Within PBEsol, Se substituting for I in Cs2PtIBr3 (Amm2) (1 in 4) is found to have an energy of substitution of 1.61 eV.

Within r²SCAN, Ru substituting for Ir in ThIr3B2 (P6/mmm) (1 in 18) is found to have an energy of substitution of 0.24 eV.

Within LDA, Cl replacing S (site 3 of 4) in WMo3S4Te4 (P3m1, #156) (1/16 substitution) (remark: doubtful: it includes the strain energy of another functional's geometry) is found to have an energy of substitution of 0.69 eV.

Within PET-OMat-S (machine-learned potential), Ba substituting for Sr in SrCaTi2O6 (I-42m) (1 in 4) is found to have an energy of substitution of 0.68 eV.

Within PBEsol, In replacing Sn in PbSnSSe (R3m, #160) (1/7 substitution) is found to have an energy of substitution of 0.31 eV.

Within PET-OMAD-S (machine-learned potential), Si substituting for As in Cu4SbAs (P4mm) (1 in 4) is found to have an energy of substitution of 0.00 eV.

Te substituting for Se in SnSSe (P2/m) (1 in 8) was studied in PBE+D3 (remark: doubtful: it includes the strain energy of another functional's geometry), where its energy of substitution equals 0.56 eV.

Within PET-OMat-S (machine-learned potential), Fe replacing Ir in PdCoIr2Si8 (Cmmm, #65) (1/4 substitution) is found to have an energy of substitution of 0.48 eV.

Within PBE+D3, Cd replacing Al (site 2 of 2) in ordered Ga0.25Al0.75As (P-3m1, #164) (1/12 substitution) (remark: doubtful: it includes the strain energy of another functional's geometry) is found to have an energy of substitution of 0.96 eV.

As replacing Sn in SnSi5 (P3m1, #156) (1/4 substitution) was studied in PET-OMat-S (machine-learned potential), where its energy of substitution equals -0.28 eV.

A substitutional Zn impurity in Cu (Fm-3m, #225) (1/27 substitution) was studied in PBE (remark: doubtful: it includes the strain energy of another functional's geometry), where its energy of substitution equals -0.13 eV.

Within SevenNet-0 (machine-learned potential), B replacing C in alpha-LaC2 (1/16 substitution) is found to have an energy of substitution of 0.54 eV.